Calculated properties

[ωB97X-D3(BJ)] the gas-phase ligand exchange Hf(N(CH3)2)4 + AlI3 → Hf(N(CH3)2)3I + Al(N(CH3)2)I2: Hf-I distance (new bond in the first product) = 2.74 Å, Hf-I Mayer bond order (new bond in the first product) = 0.99, Hirshfeld charge on the Hf in the first product = 0.60 e, Al-N distance (new bond in the second product) = 1.76 Å, Al-N Mayer bond order (new bond in the second product) = 1.26, Hirshfeld charge on the Al in the second product = 0.43 e